DFT results

r2SCAN gives lithium cadmium germanide (Li$_{2}$CdGe) (#139) a formation enthalpy of -0.26 eV/atom.